Simulation summary

- film of a-Al0.5La0.5O0.91N0.39 on 4H-SiC: r2SCAN with hybrid band edges (remark: a learned potential made the glass; this method failed a lab check: barrier for electrons) conduction band offset (barrier for electrons) 0.437 eV
- I41/a CaWO4(112) on P-1 Ca2V2O7(101): r2SCAN+rVV10 ideal work of separation (W_sep) 0.703 J/m², minimum interfacial distance 2.34 Å, interface dipole Δ 0.771 eV
- pyrite-type PdSb2 (100)/cubic RbH (100), fit 2: r2SCAN+rVV10 with HSE06 band edges (remark: this method failed a lab check: a barrier's change between two metals on one substrate) n-type Schottky barrier height 3.19 eV, p-type Schottky barrier height 0.707 eV
- InAs/In0.3125Al0.6875As0.375Sb0.625 heterojunction on a (001) InP substrate: HSE06+SOC conduction-band offset (In0.3125Al0.6875As0.375Sb0.625 minus InAs) 1.16 eV, valence-band offset (InAs minus In0.3125Al0.6875As0.375Sb0.625) -0.306 eV, computed band gap Eg of InAs 0.319 eV, computed band gap Eg of In0.3125Al0.6875As0.375Sb0.625 1.17 eV
- cubic KMgF3 (100) deposited on cubic CaS (100), fit 2: r2SCAN+rVV10 ideal work of separation (W_sep) 0.528 J/m², minimum interfacial distance 2.41 Å, interface dipole Δ 0.0274 eV
- Re (0001)/N-terminated TaN (11−21) (ε-TaN type): r2SCAN+rVV10 separation work 3.77 J/m², work of adhesion Wad (at most 2γ_metal) 3.77 J/m², contact angle θ 80.0 degrees, film–substrate separation 1.18 Å
- Fd-3m LiZn(111) on Fm-3m CdF2(111): r2SCAN+rVV10 with HSE06 band edges (remark: this method failed a lab check: a barrier's change between two metals on one substrate) n-type Schottky barrier height 0.268 eV, p-type Schottky barrier height 4.96 eV
- amorphous SiO2/HfO2 with an oxide layer of 75% Ba and 25% La: DFT-r2SCAN (remark: a learned potential made the glass) ΔVth -1.27 V, added stack thickness Δt 3.08 Å, per-cation energy referenced to the corresponding crystalline oxide -1.21 eV
- Na3LuF6 [R3]: DFT-r2SCAN ρ 4.21 g/cc, energy above the convex hull of competing phases 36 meV atom⁻¹, E_coh 4.80 eV atom⁻¹
- Mg2O4Pb [P4122], compare: structure: RPBE V0 (RPBE) 13.09 Å^3/atom, energy of formation E_f at the RPBE level -1.737 eV atom⁻¹
- hexagonal Ti (10-10)/cubic CaO (100): r2SCAN+rVV10 with HSE06 band edges (remark: this method failed a lab check: a barrier's change between two metals on one substrate) n-type Schottky barrier height 0.767 eV, p-type Schottky barrier height 4.55 eV
- Rh on InGaAs2(001): DFT-r2SCAN areal energy density of the interface 0.0860 J/m²